{"formula": "La3ZnAlS7", "sg": "P6_3, hexagonal", "case": "Cr_Zn center", "xc": "r2SCAN with HSE06 band edges", "remark": "further charges may be stable", "unpaired electrons (charge +1)": 3, "unpaired electrons (charge -1)": 5, "unpaired electrons (charge -2)": 4}
{"formula": "4H-carborundum", "case": "Mo_Si center, Wyck. 2a, frac. coords. 0 0 0", "xc": "r2SCAN with HSE06 band edges", "unpaired electrons (charge +2)": 0.00, "unpaired electrons (charge +1)": 1, "unpaired electrons (charge 0)": 2}